crystal; case; theory; remark; Mo 3d5/2 binding energy (referenced to the Fermi level, calibrated to one measured line) [eV]; XPS chemical shift of Mo 3d5/2 from the substrate component [eV]
adsorbate-free Mo(110); "surface Mo atom (bonded to 10 Mo, and to Ta of the adsorbate; 0.1 Å above the adsorbate-free surface's top heavy atom) beside reacted Ta(NMe2)5 (split into C8H24N4Ta (on Mo) and C2H6N (on Mo)), coverage = 0.89/nm2"; RPBE ΔSCF on r2SCAN+rVV10 geometries; "its lab check passed, but had no case like this; other products may be lower"; 227.61; -0.29